Computed values

## AmRa2S6 (space group #137)
DFT-HSE06 results
theoretical electronic band gap: 0.86 eV